According to r²SCAN on HSE06 geometries, interstitial Rh in α-Al2O3 [R-3c] (charge +2, spin 1/2, about Ci symmetry) has a net spin on all the Al atoms of -0.01 electrons, a net spin on all the O atoms of 0.30 electrons and a net spin on all the Rh atoms of 0.70 electrons.